Q: What does DFT (PBEsol) give for Al2MoRu3 [Cmmm, orthorhombic]?
A: The ΔEf is -0.5 eV/atom.

Task: estimate the PET-MAD-S 1.6 (machine-learned potential) result for MgSc2Sn2 [P4/mbm, tetragonal].
Answer: elastic stiffness c44 46.81 GPa, Voigt-Reuss-Hill Poisson ratio ν_VRH 0.248, longitudinal wave speed cL in a polycrystal 4.935 km/s, transverse sound velocity vt of the polycrystalline aggregate 2.855 km/s and Debye temperature (elastic) 330.0 K

Task: estimate the DFT (r2SCAN) result for a neutral indium vacancy (V(In)) (site 1 of 2) in In2NiRh4Zn [P4/mmm, tetragonal] (32-atom cell).
Answer: DOS within ~0.4 eV of EF 0.587 states/eV per atom, electron spin polarization in an energy window around EF -30.75 %, cell spin magnetic moment 9.46 μB and maximum local spin moment 1.163 μB

Task: estimate the DFT (r2SCAN) result for the (10-10) surface plane of GaMg2 [R32, rhombohedral] (6.2 Å film).
Answer: computed energy gap 0.0 eV